Calculated properties

orthorhombic O2 Te1 Zn3 (Imm2, No. 44)
functional: MACE-MPA-0 (machine-learned potential)
shear modulus (Hill average): 24.30 GPa
Young's modulus (Hill average): 66.21 GPa